First-principles data

Crystal; Space group; Case; Theory; Remark; Ionization potential [eV]
(1 1 0) Na2Zn2O3 surface; #96; -; r2SCAN; -; 4.33
(0 1 0) beta-NaFeO2-type lithium indium disulfide surface; -; -; r2SCAN+rVV10; -; 6.46
(1 0 0) Hg2CdTeSe2 surface; #36; -; r2SCAN+rVV10; -; 5.55
(0 1 0) Sr2ScGaO5 surface; #46; -; r2SCAN; -; 5.92
Nd3BiO6; R-3; (0001) surface; r2SCAN; 4f levels left out; 3.90
Sc6VO12; R-3; (21-31) surface; r2SCAN; -; 6.47
(1 1 1) antifluorite dirubidium selenide surface; #225; -; r2SCAN; -; 3.15
(5 1 -2) RbBi4Se7 surface; #12; -; r2SCAN; -; 5.01
Cs2GeTe4; Pnma; (101) surface; r2SCAN+rVV10; -; 4.05
(1 1 0) K2HgO2 surface; #139; -; r2SCAN; -; 4.28
(2 0 1) Hf2ZrN4 surface; #12; -; r2SCAN; -; 5.54
(0 1 0) SrInAlTe4 surface; #23; -; r2SCAN; -; 5.84
(1 0 0) RhTaO4 surface; #109; -; r2SCAN; -; 6.36
(0001) palmierite-type strontium orthovanadate surface; -; -; r2SCAN; -; 4.55
(1 1 0) Na2HgO2 surface; #139; -; r2SCAN; -; 4.97
(1 0 -1) SrBi4O8 surface; #2; -; r2SCAN; -; 4.67
(1 0 0) spinel nickel orthogermanate surface; -; -; r2SCAN+U; -; 6.97
barium fluosilicate (BaSiF6); #216; (1 1 0) facet; r2SCAN; -; 9.31
(1 1 0) chalcopyrite BeSiAs2 surface; -; -; r2SCAN+rVV10; -; 5.46
(1 0 -1) RbSeS4 surface; #2; -; r2SCAN+rVV10; -; 4.93
(0 0 1) Ba3Sb2O6 surface; #2; -; r2SCAN; -; 4.37
MgSn(BO3)2; R-3; (10-14) surface; r2SCAN; -; 7.14
Mg40CdZn7N32; Imm2; (010) surface; r2SCAN; -; 3.46
(11-20) K4MgF6 surface; #167; -; r2SCAN+rVV10; -; 6.51